DFT results

low-cristobalite SiO2(101) with 4.9 single silanol groups per square nanometre, reaction O-Si(OEt)3* → O-SiH(OEt)2* + MeCH=O (β-hydride elimination; following O-H* + Si(OEt)4 → O-Si(OEt)3* + EtOH; the grafted Si is bonded to one O of the surface), 1.63 nm² slab cell / r2SCAN+rVV10 / Bader partial charge of the reacting silicon atom at the transition state: 3.26 e / Bader partial charge of the reacting carbon atom at the transition state: 0.90 e / Bader partial charge of the reacting oxygen atom at the transition state: -1.33 e / Bader partial charge of the reacting hydrogen atom at the transition state: -0.56 e